formula; symmetry; functional; result
monoclinic Pu₂MgCl₆; C2/m; r2SCAN+rVV10; "nearest-neighbour bond length d(Mg–Cl) 2.52 Å; nearest-neighbour bond length d(Pu–Cl) 2.79 Å"
monoclinic K₂PoBr₆; P2₁/c; r2SCAN+rVV10; "nearest-neighbour bond length d(Po–Br) 2.77 Å; nearest-neighbour bond length d(K–Br) 3.29 Å"
orthorhombic AuBa₂Si; Cmcm; r²SCAN; "distance between nearest silicon atoms 2.55 Å; nearest-neighbour bond length d(Ba–Au) 3.26 Å"
monoclinic GaInMg₅; C2/c; r²SCAN; "nearest-neighbour bond length d(Mg–Ga) 2.79 Å; nearest-neighbour bond length d(Mg–In) 2.83 Å"
monoclinic SiN₂H₆F₄; P2₁/c; r2SCAN+rVV10; "nearest-neighbour bond length d(N–H) 1.02 Å; nearest-neighbour bond length d(Si–F) 1.68 Å"
rhombohedral PaCe₃Li₃S₈; R-3m; r²SCAN; "nearest-neighbour bond length d(Pa–S) 2.73 Å; nearest-neighbour bond length d(Li–S) 2.80 Å; nearest-neighbour bond length d(Ce–S) 2.84 Å"
Pa2MoO6; I4/mmm; r²SCAN; "nearest-neighbour bond length d(Pa–O) 2.23 Å; nearest-neighbour bond length d(Mo–O) 2.25 Å"
orthorhombic VCr₂O₆; Pbcn; r2SCAN+U; "nearest-neighbour bond length d(V–O) 1.79 Å; nearest-neighbour bond length d(Cr–O) 1.88 Å"
tetragonal Au₂CaS₂; I4₁/amd; r²SCAN; "nearest-neighbour bond length d(Au–S) 2.32 Å; nearest-neighbour bond length d(Ca–S) 2.87 Å"
orthorhombic MnSr₂As₂; Cmc2₁; r2SCAN+rVV10; "nearest-neighbour bond length d(Mn–As) 2.57 Å; nearest-neighbour bond length d(Sr–As) 3.02 Å"
MgZr5Ni6; Immm; r²SCAN; "nearest-neighbour bond length d(Zr–Ni) 2.64 Å; nearest-neighbour bond length d(Mg–Ni) 2.90 Å"
Sc3CrFe8; R3m; r²SCAN; "distance between nearest iron atoms 2.45 Å; nearest-neighbour bond length d(Sc–Fe) 2.85 Å; nearest-neighbour bond length d(Cr–Fe) 2.88 Å"
PbPuV2O8; C2/m; r2SCAN+U; "nearest-neighbour bond length d(V–O) 1.65 Å; nearest-neighbour bond length d(Pu–O) 2.20 Å; nearest-neighbour bond length d(Pb–O) 2.53 Å"
Rb2CdNp3O12; C2/c; r²SCAN; "nearest-neighbour bond length d(Np–O) 1.86 Å; nearest-neighbour bond length d(Cd–O) 2.25 Å; nearest-neighbour bond length d(Rb–O) 2.98 Å"
orthorhombic NpCdCsTe₃; Cmcm; r2SCAN+rVV10; "nearest-neighbour bond length d(Cd–Te) 2.80 Å; nearest-neighbour bond length d(Np–Te) 3.18 Å; nearest-neighbour bond length d(Cs–Te) 3.81 Å"
rhombohedral Ti₆CTe; R-3m; r²SCAN; "nearest-neighbour bond length d(Ti–C) 2.07 Å; nearest-neighbour bond length d(Ti–Te) 2.86 Å"
La8PtGa2; C2/m; r²SCAN; "nearest-neighbour bond length d(La–Pt) 3.03 Å; nearest-neighbour bond length d(La–Ga) 3.17 Å"
monoclinic Pa₂Li₃KSe₆; C2/m; r2SCAN+rVV10; "nearest-neighbour bond length d(Li–Se) 2.63 Å; nearest-neighbour bond length d(Pa–Se) 2.72 Å; nearest-neighbour bond length d(K–Se) 3.20 Å"
triclinic C₁₃H₁₄CuN₄O₂S; P-1; r2SCAN+rVV10; "nearest-neighbour bond length d(O–H) 0.99 Å; nearest-neighbour bond length d(N–H) 1.03 Å; nearest-neighbour bond length d(C–H) 1.08 Å; nearest-neighbour bond length d(C–N) 1.30 Å; nearest-neighbour bond length d(C–O) 1.32 Å; distance between nearest nitrogen atoms 1.33 Å"
orthorhombic CoCuTl₂O₄; Fddd; r2SCAN+U+rVV10; "nearest-neighbour bond length d(Co–O) 1.82 Å; nearest-neighbour bond length d(Cu–O) 1.82 Å; nearest-neighbour bond length d(Tl–O) 2.39 Å"
triclinic Cu₅Cl₇; P-1; r²SCAN; nearest-neighbour bond length d(Cu–Cl) 2.23 Å
orthorhombic AuGdSrTe₂Se; Cmcm; r2SCAN+rVV10; "nearest-neighbour bond length d(Au–Se) 2.68 Å; nearest-neighbour bond length d(Au–Te) 2.74 Å; nearest-neighbour bond length d(Gd–Se) 2.95 Å; nearest-neighbour bond length d(Sr–Se) 3.15 Å"
orthorhombic Ga₈Co₂Eu; Pbam; r²SCAN; "nearest-neighbour bond length d(Co–Ga) 2.31 Å; nearest-neighbour bond length d(Eu–Ga) 3.07 Å"
tetragonal CuPt₉Co₂; P4/mmm; r²SCAN; "nearest-neighbour bond length d(Co–Pt) 2.72 Å; nearest-neighbour bond length d(Pt–Cu) 2.73 Å; distance between nearest platinum atoms 2.73 Å"